Crystal & Symmetry & Functional & Result \\
\hline
(11$\bar{2}$0) Cu$_{20}$Ge$_3$Si$_3$ surface & No. 160 & r²SCAN & work function 4.71 eV \\
Rh$_3$HfB & No. 221 & r²SCAN & formation energy -0.82 eV per atom \\
Al$_2$MoWB$_2$ & No. 38 & r²SCAN & formation energy -0.41 eV per atom \\
InTlSe$_2$ & No. 227 & r²SCAN & magnetic moment 0.00 μB per atom \\
(0 1 0) Sc$_3$SbTe$_2$ surface & No. 71 & r2SCAN+rVV10 & work function 3.46 eV \\
Ge$_2$S$_3$ & No. 194 & vdW-DF-cx & formation energy -0.30 eV per atom \\
GaSc$_2$Si & No. 11 & r²SCAN & formation energy -0.79 eV per atom \\
Hf$_2$KSbS$_6$ & No. 162 & r2SCAN+rVV10 & volume 27.4 Å³ per atom \\